Calculations on a defect pair of a C atom occupying an As lattice site and an As monovacancy in zinc-blende GaAs with DFT (r2SCAN) yield a metastable (+2/+1) double donor level above the valence band of 0.21 eV, a metastable (+1/0) donor level above the valence band of -0.11 eV, a metastable (0/-1) acceptor level above the valence band of 0.88 eV and a metastable (-1/-2) double acceptor level above the valence band of 0.89 eV.